Compound  Space group  System  Theory  Theoretical band gap [eV]
Ge1 Ru4 Si3  R3, No. 146  uniaxial strain ε = -2.4% along [0001]  DFT-PBE  0.17
Al1 La2 O6 Sc1  P-6m2, No. 187  -  AM05  3.21
Cd3 Mg1 S2 Se2  Amm2, No. 38  +1.2% biaxial strain parallel to (010)  revPBE+D3(BJ)  1.24
S8 Ta3 W1  Cmmm, No. 65  -  WC  0.00